intermediate in the aqueous cleavage of the Zn-O bond of Zn(OH)(H2O)2-OIn(OH)2(H2O) (a cluster model of an oxide of In, Ga, Zn or Sn, such as IGZO or ITO) by HF2⁻, 3 further explicit waters, etchant at 1 mol/L, a path on which the metal first binds the new group; at this point: with the bond whole and a new group other than water on the metal
functional: B3LYP-D4/C-PCM
zinc–oxygen separation along the bond to the leaving group: 2.004 Å
length of the new Zn-F bond: 1.916 Å
angle θ between the newly formed bond and the bond to the leaving group (LG): 112 degrees